We ran PBEsol on the delafossite PdCoO2(11-20) surface (7.0-Å-thick slab) and found that its density of states within about 0.2 eV of the Fermi level is 0.520 states/eV per atom, its spin polarisation near the Fermi level is -45.06 % and its largest spin moment on one atom is 1.430 μB.
When the FeB-type zirconium monogermanide(1 0 0) surface (14.0-Å-thick slab) is calculated with MACE-MPA-0 (machine-learned potential), the surface energy is 1.9 J/m².
We ran PBE on InAl3C3 [P-6m2] and found that its density of states within about 0.4 eV of the Fermi level is 0.248 states/eV per atom.
When V_{In}× (4-fold site) in In2CS [R3m] (28 atoms/cell) is calculated with PBEsol (remark: doubtful: the moment doesn't fit the electron count, so bands are partly filled on this k-mesh), the net spin moment of the cell is 1.222 μB and the largest spin moment on one atom is 0.298 μB.
When a (111) film of Ni3Fe (≈8 Å thick, Ni → Pd substitution at the outermost Ni sites) is calculated with PBEsol, the work function is 5.2 eV.
We ran LDA on Mg2CdHg2S5 [I-4m2] and found that its mean electron mass is 0.13 electron masses.
We ran PBEsol on the LiTiO2(1 1 0) surface [P4/mmm] (6.3-Å-thick slab) and found that its work function is 2.3 eV.
We ran PBEsol on the PdPb2(1 0 1) surface [I4/mcm] (11.1-Å-thick slab) and found that its mean distance to the nearest neighbour is 2.838 Å, its distance between the film's outermost nuclei is 9.481 Å and its shortest distance between two atoms is 2.737 Å.
We ran r2SCAN+D3(BJ) on V_{Te}× (site 3 of 3) in Mo2SeTe3 [P21/m] (24 atoms/cell) and found that its mean outward shift of the defect site's first shell of neighbours is 0.095 Å and its largest shift of a host atom is 0.136 Å.
When Ba_{La} in scheelite lanthanum orthoniobate (1 in every 4 substituted) is calculated with LDA, the net spin moment of the cell is 0.999 μB and the largest spin moment on one atom is 0.076 μB.
When the Ag2IBr(1 0 0) surface [P4/nmm] (8.6-Å-thick slab) is calculated with HSE06@PBE, the theoretical band gap is 2.4 eV.
When Cu_{i}× in In4Ga3AlN8 [Cm] (32 atoms/cell) is calculated with PBEsol, the largest shift of a host atom is 0.696 Å.
When the CuGaAsBr(11-20) surface [R3m] (8.1-Å-thick slab) is calculated with PET-MAD-S 1.6 (machine-learned potential), the surface energy is 0.4 J/m².
We ran PBE on Zn_{Si} (site 2 of 3) in Pt4GeSi3 [Pm] (1 in every 12 substituted) and found that its lattice constant a is 5.678 Å, its lattice constant b is 3.653 Å, its lattice constant c is 6.077 Å, its mean distance from the doped site to its 8 nearest neighbours is 2.679 Å and its change in volume per atom is -0.075 %.
We ran PBE on hcp Au [P63/mmc] and found that its mean Fermi velocity is 12.45 10⁵ m/s.
We ran r2SCAN on Al4Sb3As [P-43m] and found that its energy of formation is -0.3 eV per atom.